Formula, Symmetry, System, Method, Remark, Calculated band gap Eg [eV], measured
cubic cesium calcium fluoride (CsCaF3), No. 221, on the lattice of CsPbF3, HSE06, -, 8.05, -
rhombohedral GeSb2S4, No. 160, +1% uniaxial strain along [0001], rVV10, -, 0.20, -
monoclinic AgAsO2, No. 5, +0.5% uniaxial strain along [001], rSCAN, -, 2.56, -
orthorhombic TiSi2O6, No. 21, on the lattice of SnSi2O6, PBE0, -, 6.56, -
orthorhombic intermetallic PdHg2Zn, No. 25, -3% biaxial strain in the (001) plane, PBEsol, -, 0.00, -
orthorhombic SiGe, No. 51, +1% biaxial strain in the (001) plane, GFN1-xTB (tight binding), -, 0.00, "Si0.5Ge0.5 (alloy, amorphous): optical gap = 1.43 eV (film, hydrogenated a-Si,Ge:H, about 50 at.% Ge, magnetron sputtered, Tauc plot)"
tetragonal Ge2ZrTiO6, No. 123, at 4 GPa, mBJ, -, 2.10, -
monoclinic Ga3Al5N3As5, No. 8, "+1.5% biaxial strain in the (100) plane, other dimensions held", PBEsol, -, 0.00, -
orthorhombic hafnium tin oxide (HfSnO4), No. 65, +0.8% biaxial strain in the (010) plane, GLLB-SC, -, 4.70, -
zinc-blende GaAs, -, +1.5% shear strain between [110] and [001], LDA, -, 0.38, "unstrained GaAs (cubic, F-43m): band gap = 1.4 eV (298 K)"
trigonal PbSi2C3, No. 156, -, HSE06, "doubtful: the pseudopotential, basis or grid may have caused an error", 1.08, -
cubic tin silicide (SnSi7), No. 215, -, GLLB-SC, -, 0.47, -